Q: What does r2SCAN+rVV10 give for a 4-layer WS2 nanosheet with mixed stacking (AbA BcB CbC BaB) (sites labeled bottom to top, uppercase for anions and lowercase for cations)?
A: The lattice constant a (taken from the isolated layer and kept fixed) is 3.173 Å.

Task: estimate the LDA result for a parallel-oriented WSe2 bilayer during a lateral shift of its top layer from AbA BcB to AbA CaC stacking (under +1% biaxial strain, stacking listed bottom to top, anions in uppercase) (remark: not checked against measurements).
Answer: lattice constant (fixed at the monolayer value under this strain) 3.285 Å, Δ(V_vac,top − V_vac,bottom) 144.5 mV, switchable 2D polarization (half the absolute change in out-of-plane dipole moment per unit area) 0.640 pC/m, barrier height along the sliding path 19.53 meV per unit cell, interlayer sliding barrier per unit area 2.090 meV Å⁻² and maximum interfacial shear stress between the sliding layers 564 MPa

Q: What does LDA give for a 5-layer stack of BN in Ab Bc Cb Ac Cb stacking (sites labeled bottom to top, uppercase for anions and lowercase for cations) (remark: not checked against measurements)?
A: The lattice constant a (taken from the isolated layer and kept fixed) is 2.489 Å, the electrostatic potential difference (vacuum above minus vacuum below) is 151.5 mV and the out-of-plane polarization P_2D (positive upward) is 1.341 pC/m.

Q: What does LDA give for a 3-layer stack of InSe in AbbA CaaC AccA stacking (sites labeled bottom to top, uppercase for anions and lowercase for cations) (remark: not checked against measurements)?
A: The lattice constant a (taken from the isolated layer and kept fixed) is 3.951 Å, the electrostatic potential difference (vacuum above minus vacuum below) is 11.1 mV and the out-of-plane polarization P_2D (positive upward) is 0.098 pC/m.

Q: What does optB86b-vdW give for 4L MoS2 (AbA BaB AcA CaC) (sites labeled bottom to top, uppercase for anions and lowercase for cations) (remark: not checked against measurements)?
A: The lattice constant a (taken from the isolated layer and kept fixed) is 3.161 Å, the interlayer binding energy per unit area per interface is 25.30 meV Å⁻², the electrostatic potential difference (vacuum above minus vacuum below) is -59.2 mV and the out-of-plane polarization P_2D (positive upward) is -0.524 pC/m.

Task: estimate the r2SCAN+rVV10 result for a stack of α-In2Se3 (fourfold side down), α-In2Se3 (fourfold side up) and α-In2Se3 (fourfold side down) (bottom to top) in AbBcA CaBbC AbBcA stacking (sites labeled bottom to top, uppercase for anions and lowercase for cations) (remark: not checked against measurements).
Answer: lattice constant a (taken from the isolated layer and kept fixed) 4.028 Å, magnitude of the electrostatic potential step across a lone α-In2Se3 layer on this lattice 1.364 V, interlayer binding energy per unit area per interface 15.52 meV Å⁻², electrostatic potential difference (vacuum above minus vacuum below) -1364.8 mV and out-of-plane polarization P_2D (positive upward) -12.084 pC/m

Task: estimate the optB86b-vdW result for a parallel-oriented MoSe2 bilayer during a lateral shift of its top layer from AbA BcB to AbA CaC stacking (under +2% biaxial strain, stacking listed bottom to top, anions in uppercase) (remark: not checked against measurements).
Answer: lattice constant (fixed at the monolayer value under this strain) 3.357 Å, Δ(V_vac,top − V_vac,bottom) 120.1 mV, switchable 2D polarization (half the absolute change in out-of-plane dipole moment per unit area) 0.532 pC/m, 2D elastic stiffness constant C11 of the monolayer 100.1 N/m and 2D elastic stiffness constant C12 of the monolayer 22.6 N/m